Computed values

Calculations on MnCdSSe in No. 160 with r2SCAN (remark: not the ground state) yield a maximum spin magnetic moment on a single atom of 4.356 μB. With rVV10, we obtain for Fe2CoNi in Fm-3m (at 6 GPa) a magnetic moment per atom of 1.90 μB/atom. Calculations on HAuO2 in Pnnm (at 10 GPa) with PET-OMat-S (machine-learned potential) yield a volume per atom of 9.6 Å³/atom. Calculations on a freestanding sheet of HfVS2Se2 (+1.5% biaxial strain in its plane) with LDA yield a magnetic moment per atom of 0.17 μB/atom. Calculations on CuKH2O2 in No. 5 (at 2.5 GPa) with PBEsol (remark: doubtful) yield a unit cell dimension b of 5.645 Å, a d_min(H–first shell) of 0.998 Å and a distance from hydrogen to the furthest atom in its first coordination sphere of 0.998 Å. With PBE, we obtain for AuCuNiSn intermetallic in No. 216 a near-Fermi-level density of states (DOS, window half-width ≈ 0.2 eV) of 0.464 states/eV per atom and an average Fermi velocity of 7.120 10⁵ m/s. With PBEsol, we obtain for Cr3Na3GeO8 in No. 10 (+1% uniaxial strain along [010]) a volume per atom of 10.7 Å³/atom. Calculations on TaNb4N5 (tantalum niobium nitride) in No. 38 (+2.25% biaxial strain in the (001) plane) with PET-OMat-S (machine-learned potential) yield an E(ε) − E(0) of 24.02 meV per atom and an avg. in-plane stress (+ = tension) of 14.75 GPa. With EAM (force field), we obtain for TiTaCo6 intermetallic in No. 123 a second-order elastic constant C44 of 99.13 GPa. Calculations on W6CdSnSe6 (tungsten cadmium tin selenide) in No. 174 with LAK (remark: doubtful: it includes the strain energy of another functional's geometry) yield an E_f of -0.12 eV/atom. With PBEsol, we obtain for Nb2Ta2CN3 in No. 156 a near-Fermi-level density of states (DOS, window half-width ≈ 0.2 eV) of 0.261 states/eV per atom. Calculations on CdHgSTe in P3m1 (-1.5% biaxial strain in the (0001) plane, other dimensions held) with vdW-DF-C09 (remark: without LO-TO splitting) yield a maximum zone-center phonon frequency (no LO-TO splitting) of 274 cm-1.